First-principles data

When WAlO4 (tungsten aluminum oxide) (#65) is calculated with vdW-DF-cx, the near-Fermi-level density of states (DOS, window half-width ≈ 0.4 eV) is 0.204 states/eV per atom.
We ran r²SCAN on a Ca-for-Ba substitution (CaBa) in Ba-Sr-Zn compound Ba2Sr2Zn (#139) (with 25% calcium) and found that its a-axis length is 4.110 Å, its lattice parameter c is 27.38 Å, its ⟨dNN⟩ (dopant site, 13-fold coordination) is 3.924 Å and its volumetric strain based on volume per atom is -5.362 %.
When the neutral Zn vacancy (VZn) (site 4 of 4) in La-Ag-Zn compound LaAg4Zn8 (#12) (calculated in a cell of 26 atoms) is calculated with vdW-DF-cx, the near-Fermi-level density of states (DOS, window half-width ≈ 0.4 eV) is 0.411 states/eV per atom.
When MnCo2Bi3S6 (C2/m) is calculated with HSE, the calculated band gap Eg is 0.00 eV.
We ran r²SCAN+SOC on the (11-20) surface of Nb3WC4 (niobium tungsten carbide) (#166) (7.8-Å-thick slab) (remark: doubtful: it includes the strain energy of another functional's geometry) and found that its surface energy σ is 3.01 J/m².
When a (100)-oriented Ruddlesden-Popper dibarium stannate surface (#139) (8.3-Å-thick slab) is calculated with r²SCAN, the calculated band gap Eg is 2.53 eV.
We ran PET-OMat-S (machine-learned potential) on a neutral Cd vacancy in K6CdTe4 (P63mc) (44-atom cell, from the pure elements) and found that its E_f is 2.82 eV.
When a Zn-for-Al substitution (ZnAl) (next to 1 As, 1 Ga and 2 P) in Ga5Al3P5As3 (#1) (substituted fraction x = 1/6) is calculated with SevenNet-0+D3(BJ) (machine-learned potential), the ΔE_sub is 0.28 eV.
We ran r²SCAN on a Lu-for-Ca substitution (LuCa) in pyrochlore Ca2Ru2O7 (substituted fraction x = 1/8) and found that its near-Fermi-level density of states (DOS, window half-width ≈ 0.4 eV) is 0.584 states/eV per atom.
We ran LDA on a Cd-for-Pt substitution (CdPt) in 1T-platinum ditelluride (substituted fraction x = 1/9) (remark: doubtful: it includes the strain energy of another functional's geometry) and found that its ΔE_sub is 1.34 eV.
We ran MACE-MPA-0 (machine-learned potential) on Cs2TaBr4I2 (#139) and found that its V/N is 41.6 Å³/atom.
We ran SCAN+rVV10 on a (110)-oriented CuSnSbSe3 surface (#11) (10.7-Å-thick slab) (remark: doubtful: it includes the strain energy of another functional's geometry) and found that its surface energy σ is 0.29 J/m².
We ran GGA-PBEsol on a (100)-oriented Sr4Sb2O surface (#107) (7.4-Å-thick slab) and found that its WF is 3.10 eV.
When the (11-20) surface of BaMgAsH (P3m1) (4.5 Å film) is calculated with HSE, the ionisation energy is 3.87 eV.
We ran r²SCAN on a Cd-for-Al substitution (CdAl) in Mn-Al compound MnAl12 (#204) (substituted fraction x = 1/24) and found that its near-Fermi-level density of states (DOS, window half-width ≈ 0.4 eV) is 0.299 states/eV per atom.
When anti-ThCr2Si2-type La2BiO2 is calculated with HSE12s, the near-Fermi-level density of states (DOS, window half-width ≈ 0.4 eV) is 0.136 states/eV per atom.
When a neutral S-on-Se antisite defect (SSe) (next to 3 Hf) in HfTaS2Se2 (#156) (calculated in a cell of 24 atoms) is calculated with optB86b-vdW, the near-Fermi-level density of states (DOS, window half-width ≈ 0.4 eV) is 0.353 states/eV per atom.
We ran GGA-PBEsol on a neutral Ga-on-In antisite defect (GaIn) (site 2 of 2) in In3Ga3Al2P8 (indium gallium aluminum phosphide) (#81) (32 atoms per supercell, pure elements as reference) and found that its E_f is -0.35 eV.
We ran r²SCAN on Na5Co2S4Br (#44) and found that its max. atomic spin moment ms is 2.314 Bohr magnetons.
When a Sb-for-As substitution (SbAs) (next to 6 Ti) in TiNbCAs (#187) (substituted fraction x = 1/8) is calculated with MACE-MPA-0 (machine-learned potential), the ΔE_sub is 0.88 eV.
We ran HSE12s on a neutral H interstitial (H_{i}) in La3FeGa3Ge2 (lanthanum iron gallium germanide) (#157) (calculated in a cell of 27 atoms) and found that its near-Fermi-level density of states (DOS, window half-width ≈ 0.4 eV) is 0.288 states/eV per atom, its spin polarization near EF is 20.30 %, its total spin magnetic moment of the cell is 7.003 Bohr magnetons and its max. atomic spin moment ms is 2.865 Bohr magnetons.
We ran SOGGA on Zr4Cu4SiGe3As4 (#121) and found that its E_form is -0.71 eV atom⁻¹.
When the (101) surface of Zr4CoPt (P4/mcc) (4.1 Å film) is calculated with HSE03 (remark: doubtful: it includes the strain energy of another functional's geometry), the surface energy σ is 1.76 J/m².
We ran optPBE-vdW on a Sb-for-Si substitution (SbSi) in ZrNi2Si2 (zirconium nickel silicide) (#139) (substituted fraction x = 1/10) and found that its ΔE_sub is 1.65 eV.
When the neutral Ag vacancy (VAg) in Co-Au-Ag-Sn compound Co2AuAgSn4 (#10) (32 atoms per supercell, pure elements as reference) is calculated with PET-OMat-S (machine-learned potential), the E_f is 0.80 eV.
When the neutral Al vacancy (VAl) (next to 2 P and 2 Sb) in Al5PSb4 (#44) (70 atoms per supercell, pure elements as reference) is calculated with r²SCAN, the E_f is 3.13 eV.
We ran HSE on SnGe7 (R3) and found that its near-Fermi-level density of states (DOS, window half-width ≈ 0.4 eV) is 0.169 states/eV per atom.
When a vanadium-for-Sb substitution in SnSb2Te4 (#166) (substituted fraction x = 1/8) is calculated with HSE (remark: doubtful), the total spin magnetic moment of the cell is 2.002 Bohr magnetons.
When a (11-20)-oriented B4PAs2Sb surface (#160) (8.5-Å-thick slab) is calculated with LDA, the conduction band minimum below the vacuum level is 4.88 eV.
We ran r²SCAN on Ba3CaMg4P4H4 (#107) and found that its hole conductivity effective mass (directional harmonic mean) is 1.489 mₑ and its ΔH_mix relative to BaMgPH (P4/nmm) and CaMgPH (P4/nmm) is 8.290 meV/atom.
We ran r²SCAN on the (110) surface of WN (Pm-3m) (6.7 Å film) and found that its average nearest-neighbor distance ⟨dNN⟩ is 1.914 Å, its slab thickness between the outermost nuclei is 5.455 Å and its min. internuclear distance is 1.885 Å.
We ran r²SCAN on La9In3N2 (lanthanum indium nitride) (#164) and found that its a-axis length is 7.279 Å and its lattice parameter c is 8.919 Å.